Calculated properties

Compound	System	Method	Remark	Result
the reaction CNH2* → NH2* + C* on Si-terminated C54-TiSi2(111)	-	harmonic transition-state theory on r2SCAN+rVV10//rev-vdW-DF2	the same calculation in rev-vdW-DF2 missed its lab check on barriers	base-10 logarithm of the forward reaction rate constant in s⁻¹ at 200 °C 7.6; base-10 logarithm of the forward reaction rate constant in s⁻¹ at 300 °C 8.5; base-10 logarithm of the forward reaction rate constant in s⁻¹ at 400 °C 9.3
decomposition of surface-bound CH$_{2}$N to surface-bound CH$_{2}$ and nitrogen adatom on Ru(10$\bar{1}$5)	-	harmonic transition-state theory on RPBE//rev-vdW-DF2	-	base-10 logarithm of the forward reaction rate constant in s⁻¹ at 200 °C 4.6; base-10 logarithm of the forward reaction rate constant in s⁻¹ at 300 °C 6.2; base-10 logarithm of the forward reaction rate constant in s⁻¹ at 400 °C 7.2; log10(k$_{rev}$/s⁻¹) at 300 °C, per site at unit coverages 1.2
reaction Mo((CH3)3CN)2(N(CH3)2)2* → Mo(CH3C(CH2)(CH3)N)((CH3)3CN)(N(CH3)2)2* + H* on Mo(110) precovered with 3.4 C2H5 per nm²	periodic surface cell of 1.75 square nanometres	harmonic transition-state theory on RPBE//rev-vdW-DF2	the layer rearranges into a higher form than its reference, and a lower one may exist; may be too fast, as any rise to the separated fragments isn't counted; the reactant is unbound in this method, so this means little	base-10 logarithm of the forward reaction rate constant in s⁻¹ at 200 °C 3.9; base-10 logarithm of the forward reaction rate constant in s⁻¹ at 300 °C 5.4; base-10 logarithm of the forward reaction rate constant in s⁻¹ at 400 °C 6.5
SiF$_{2}$N(CH$_{3}$)$_{2}$* → N(CH$_{3}$)$_{2}$* + SiF$_{2}$* on the Si-terminated (10$\bar{1}$1) surface of hexagonal MoSi$_{2}$	-	harmonic transition-state theory on RPBE//rev-vdW-DF2	-	base-10 logarithm of the forward reaction rate constant in s⁻¹ at 200 °C 6.1; base-10 logarithm of the forward reaction rate constant in s⁻¹ at 300 °C 7.3; base-10 logarithm of the forward reaction rate constant in s⁻¹ at 400 °C 8.2; log10(k$_{rev}$/s⁻¹) at 300 °C, per site at unit coverages 5.9
the reaction SiBrCl3* → SiCl3* + Br* on Si-terminated NbSi2(10-12)	-	harmonic transition-state theory on rev-vdW-DF2	this method missed its lab check on barriers	base-10 logarithm of the forward reaction rate constant in s⁻¹ at 200 °C 9.0; base-10 logarithm of the forward reaction rate constant in s⁻¹ at 300 °C 9.6; base-10 logarithm of the forward reaction rate constant in s⁻¹ at 400 °C 10.0; log10(k$_{rev}$/s⁻¹) at 300 °C, per site at unit coverages -2.2; log10 of the fraction of gas-phase collisions with the surface that lead to reaction at 300 °C -3.5
the reaction Ir(Me-amd)* → Ir* + Me-amd* on Al/Ir-terminated IrAl(110)	Me-amd: N,N'-dimethylacetamidinate	harmonic transition-state theory on rev-vdW-DF2	this method missed its lab check on barriers	base-10 logarithm of the forward reaction rate constant in s⁻¹ at 200 °C 6.3; base-10 logarithm of the forward reaction rate constant in s⁻¹ at 300 °C 7.1; base-10 logarithm of the forward reaction rate constant in s⁻¹ at 400 °C 7.7; log10(k$_{rev}$/s⁻¹) at 300 °C, per site at unit coverages 10.3
decomposition of chemisorbed or physisorbed CHC to surface-bound C2 and H on Al/Rh-terminated RhAl(110)	-	harmonic transition-state theory on optB88-vdW//rev-vdW-DF2	the same calculation in rev-vdW-DF2 missed its lab check on barriers	base-10 logarithm of the forward reaction rate constant in s⁻¹ at 200 °C 0.9; base-10 logarithm of the forward reaction rate constant in s⁻¹ at 300 °C 3.1; base-10 logarithm of the forward reaction rate constant in s⁻¹ at 400 °C 4.6; log10(k$_{rev}$/s⁻¹) at 300 °C, per site at unit coverages 4.2
decomposition of chemisorbed or physisorbed CH$_{3}$CCHCCH to surface-bound CH$_{2}$CCHCCH and H on Al/Co-terminated CoAl(110)	-	harmonic transition-state theory on rev-vdW-DF2	this method missed its lab check on barriers	base-10 logarithm of the forward reaction rate constant in s⁻¹ at 200 °C 5.9; base-10 logarithm of the forward reaction rate constant in s⁻¹ at 300 °C 7.0; base-10 logarithm of the forward reaction rate constant in s⁻¹ at 400 °C 7.8; log10(k$_{rev}$/s⁻¹) at 300 °C, per site at unit coverages 3.4